Computed values

Compound; Space group; Functional; Mean atomic volume [Å^3/atom]
RhZnSn; F4̄3m, no. 216; PET-OMAD-S (machine-learned potential); 18.4